First-principles data

BaAl3 [Pmmm] | DFT (PBEsol) | density of electronic states g(E) within roughly 0.2 eV on either side of the Fermi level 0.343 states/eV per atom | direction-averaged Drude plasma frequency 6.025 eV | orientation-averaged ρλ product 14.36 10⁻¹⁶ Ω m²
LaZr3 [P4/mmm] | hybrid DFT (HSE06) (remark: without LO-TO splitting) | highest Γ-point phonon frequency 188 cm-1
Al8P4As3Sb [P3m1], -2.25% uniaxial strain along [11-20] | r2SCAN+SOC | cell volume per atom 22.1 Å³/atom
Pd4NiAu [P4/mmm] | MACE-MPA-0 (machine-learned potential) | elastic modulus C44 75.45 GPa | νH 0.352 | vL (polycrystal) 4.179 km/s | transverse wave speed cT in a polycrystalline solid 1.999 km/s | elastic-constant Debye temperature TD 270.4 K
Sc2HfN2 [Immm] | AM05 | cell volume per atom 13.6 Å³/atom
Li2CuP [F-43m] | DFT (PBEsol) | νH 0.219 | vL (polycrystal) 6.251 km/s | transverse wave speed cT in a polycrystalline solid 3.750 km/s | elastic-constant Debye temperature TD 545.1 K
Zr2Si2SeS [P4mm] | DFT (r2SCAN) (remark: doubtful) | ΔH_mix relative to ZrSiS (P4/nmm) and ZrSiSe (P4/nmm) 8.727 meV atom⁻¹
Cu2SOH2 [Pmn21] | DFT (PBEsol) (remark: doubtful) | static εr 6.8
Ga3Al2N4As [R3m] | DFT (PBEsol) | calculated band gap Eg 0.00 eV
YNiSb [P6_3/mmc] | PET-OMat-S (machine-learned potential) | elastic modulus C44 46.49 GPa | νH 0.317 | vL (polycrystal) 4.409 km/s | transverse wave speed cT in a polycrystalline solid 2.284 km/s | elastic-constant Debye temperature TD 275.4 K
Ir2SnPb3 [Pn-3m] | PET-MAD-S 1.6 (machine-learned potential) | formation energy from the elements -0.01 eV atom⁻¹
HgZnSn2Sb4 [I-4], [110], [001] shear strain component = +3% | DFT (PBEsol) | lowest ω_opt(Γ) (< 0 if imaginary) 30.37 cm-1